- RbGeSbBr6 [P312, #149], neutral native rubidium interstitial, 27-atom supercell, elemental reference states: r2SCAN+D3(BJ)-ATM (remark: doubtful: the cell's symmetry or starting geometry may have kept it from a lower structure) defect formation energy -1.41 eV
- MgCd2ZnSe4 [P-42m], neutral Cd interstitial, 32-atom cell, from the pure elements: GGA-PBEsol defect formation energy 2.16 eV
- CsSr2Nb3O10 [P4/mmm], neutral O vacancy (5-fold site), 32-atom cell, from the pure elements: r2SCAN+D3(BJ) defect formation energy 5.70 eV
- Cs4Ag2PBi [Amm2], neutral Ag vacancy, 32-atom cell, from the pure elements: HSE (remark: doubtful: it includes the strain energy of another functional's geometry) defect formation energy 1.46 eV
- CaMg2Cu2 [C2/m], neutral B interstitial, 45-atom cell, from the pure elements: vdW-DF3-opt2 (remark: doubtful: it includes the strain energy of another functional's geometry) defect formation energy 1.40 eV
- Ti4TaGe3 [I4/mcm, #140], neutral germanium-site vacancy (next to 2 Ta and 8 Ti), 32-atom supercell, elemental reference states: PET-OMAD-S (machine-learned potential) defect formation energy 3.70 eV
- Tl2CN2 [P-1, #2], neutral antisite nitrogen on the carbon sublattice (site 2 of 2), 30-atom supercell, elemental reference states: r2SCAN+SOC defect formation energy 2.27 eV
- La3CrAl3Ge2 [P31m, #157], neutral antisite chromium on the aluminum sublattice, 27-atom supercell, elemental reference states: r²SCAN (remark: doubtful) defect formation energy 1.23 eV
- BaIr2PdGa4 [R-3m, #166], neutral palladium-site vacancy, 32-atom supercell, elemental reference states: r2SCAN+SOC (remark: doubtful: it includes the strain energy of another functional's geometry) defect formation energy 0.77 eV
- Hf3Ti2VN6 [P3m1, #156], neutral nitrogen-site vacancy (site 4 of 6), 48-atom supercell, elemental reference states: r²SCAN (remark: doubtful: the cells may be in different spin or electronic states, so their differences needn't come from the stated change) defect formation energy 2.42 eV
- Si5C3 [P3m1, #156], neutral antisite silicon on the carbon sublattice (site 2 of 3), Si-rich limit, 32-atom supercell: HSE (remark: doubtful: it includes the strain energy of another functional's geometry) defect formation energy 2.16 eV
- Sn2Si6C7Ge [Cm, #8], neutral tin-site vacancy (site 2 of 2), 32-atom supercell, elemental reference states: r2SCAN-L (remark: doubtful: it includes the strain energy of another functional's geometry) defect formation energy 3.40 eV
- Sr4Sn2Bi5 [P-1], neutral Bi vacancy (site 3 of 3), 33-atom cell, from the pure elements: r²SCAN defect formation energy 0.47 eV
- Ti2VO6 [P4_2/mnm, #136], neutral titanium-site vacancy, 36-atom supercell, elemental reference states: DFT-LDA (remark: doubtful: it includes the strain energy of another functional's geometry) defect formation energy 7.43 eV
- Sr2CdAs2 [Cmc21], neutral As vacancy (8-fold site), 30-atom cell, from the pure elements: PET-OMat-S+D3(BJ) (machine-learned potential) defect formation energy 2.80 eV
- Ca2Ni4AlSi3 [P-4m2], neutral H interstitial, 30-atom cell, from the pure elements: r²SCAN defect formation energy -0.18 eV
- Hf2TiNbN4 [I-4m2], neutral Hf vacancy (site 1 of 2), 32-atom cell, from the pure elements: HSE (remark: doubtful: it includes the strain energy of another functional's geometry) defect formation energy 2.33 eV
- Sc2In3Ga3N8 [Cm, #8], neutral scandium-site vacancy (site 2 of 2), 32-atom supercell, elemental reference states: r²SCAN (remark: doubtful: the cell, or its vacuum, may be too small for this result) defect formation energy 9.53 eV
- AuCu5Ga2 [I4/mmm, #139], neutral antisite gallium on the copper sublattice (next to 8 Cu and 4 Ga), 32-atom supercell, elemental reference states: HSE (remark: doubtful: it includes the strain energy of another functional's geometry) defect formation energy 0.04 eV
- Hf2Zr5C7 [R-3m, #166], neutral hafnium-site vacancy, 42-atom supercell, elemental reference states: DFT-LDA (remark: doubtful: it includes the strain energy of another functional's geometry) defect formation energy 10.13 eV
- Y8ZnTe4Se3 [R-3m, #166], neutral tellurium-site vacancy (site 1 of 2), 32-atom supercell, elemental reference states: optB88-vdW (remark: doubtful: it includes the strain energy of another functional's geometry) defect formation energy 4.15 eV
- Ir3Cu [C2/m], neutral Cu vacancy, 36-atom cell, Ir-rich: HSE (remark: doubtful: it includes the strain energy of another functional's geometry) defect formation energy 1.86 eV
- Nb5GaSb2 [C2/c], neutral Sb vacancy, 32-atom cell, from the pure elements: r²SCAN defect formation energy 3.53 eV
- Cd2Hg2S3Te [Pm, #6], neutral antisite cadmium on the mercury sublattice (next to 3 S and 1 Te), 32-atom supercell, elemental reference states: r²SCAN defect formation energy -1.09 eV
- Tl2Hg3Se4 [C2/c, #15], neutral antisite mercury on the thallium sublattice, 36-atom supercell, elemental reference states: HSE (remark: doubtful: it includes the strain energy of another functional's geometry) defect formation energy 1.44 eV
- Ge5Si2 [Cm, #8], neutral germanium-site vacancy (site 7 of 10), Ge-rich limit, 42-atom supercell: r²SCAN (remark: doubtful) defect formation energy 3.01 eV
- Ga3P2As [Cc, #9], neutral antisite arsenic on the phosphorus sublattice (site 1 of 2), 36-atom supercell, elemental reference states: HSE (remark: doubtful: it includes the strain energy of another functional's geometry) defect formation energy 0.16 eV
- Y3PdZn3Ge2 [P31m], neutral Y vacancy, 54-atom cell, from the pure elements: r²SCAN defect formation energy 3.68 eV
- HfTiCo2Cu2Al2 [P-4m2, #115], neutral antisite titanium on the copper sublattice, 32-atom supercell, elemental reference states: r²SCAN defect formation energy 0.28 eV
- TiSnSe2Te2 [P2/m, #10], neutral antisite tin on the titanium sublattice, 24-atom supercell, elemental reference states: MACE-MPA-0 (machine-learned potential) (remark: doubtful: it includes the strain energy of another functional's geometry) defect formation energy 2.23 eV
- Ta4AuSiC2 [P-6m2], neutral C vacancy, 32-atom cell, from the pure elements: r²SCAN defect formation energy 2.59 eV
- Ir7In [Fm-3m, #225], neutral indium-site vacancy, In-rich limit, 32-atom supercell: GGA-PBEsol (remark: doubtful) defect formation energy 1.33 eV